Computed values

r²SCAN+rVV10 gives a surface O atom (bonded to H and Zr, and to Ta of the adsorbate; donating an H bond to O; 0.9 Å above the adsorbate-free surface's top heavy atom) beside reacted Ta(NMe2)5 (turned into C10H31N5Ta (with H from the slab, on O)) on hydroxylated monoclinic ZrO2(-111), with 4.5 bridging OH per nm² (coverage 0.75 per nm²) (remark: other products may be lower) a bond distance R(O–H) of 0.97 Å, a bond distance R(O–Zr) of 2.20 Å, a surface–adsorbate O–Ta bond length of 2.13 Å and a H···O distance as donor D in D–H···O of 1.95 Å.